DFT results

PET-OMat-S (machine-learned potential) predicts that Cu4Zn3Al2 (P-3m1) has a formation energy of -0.12 eV/atom.